Pb substituting for Cd (next to 8 Cd and 2 Sb) in Cd6SnSb in P4/mmm (16.7% Pb) was studied in r2SCAN (remark: doubtful), where its cell length a equals 5.515 Å, its length of lattice vector c equals 6.668 Å and its ΔV/V (per-atom volumes) equals 3.924 %.

In on the Ga site (InGa) in Al2GaSrSi in P-3m1 (1 in 8) was studied in r2SCAN, where its cell length a equals 4.178 Å, its length of lattice vector c equals 15.54 Å, its average nearest-neighbor distance at the 4-coordinate dopant site equals 2.777 Å and its ΔV/V (per-atom volumes) equals 1.124 %.

LaSeBr in Pnma was studied in PBE, where its cell length a equals 7.834 Å, its cell length b equals 4.521 Å and its length of lattice vector c equals 9.550 Å.

Within PBEsol, MoWN2 in P63/mmc is found to have a cell length a of 2.840 Å and a length of lattice vector c of 11.38 Å.

Within PBE+D3(BJ), I on the Te site (ITe) (site 2 of 3) in W4Se5Te3 in P3m1 (11.1% I) is found to have a cell length a of 3.351 Å, a length of lattice vector c of 26.31 Å and a ΔV/V (per-atom volumes) of -0.052 %.

Within PBEsol, a 2D form of Al6Te2SSe3 is found to have a cell length a of 6.588 Å and a thickness between the outermost atoms of 5.143 Å.

Within r2SCAN, N on the O site (NO) (site 3 of 3) in beta-lithium arsenate (1 in 16) is found to have a cell length a of 6.227 Å, a cell length b of 5.377 Å, a length of lattice vector c of 4.999 Å, an average nearest-neighbor distance at the 4-coordinate dopant site of 1.966 Å and a ΔV/V (per-atom volumes) of 0.983 %.

Within PBEsol, Si on the Zr site (SiZr) in TiZrHf2O8 in I-4 (1 in 4) is found to have a cell length a of 4.976 Å, a length of lattice vector c of 10.33 Å, an average nearest-neighbor distance at the 4-coordinate dopant site of 1.692 Å and a ΔV/V (per-atom volumes) of -1.329 %.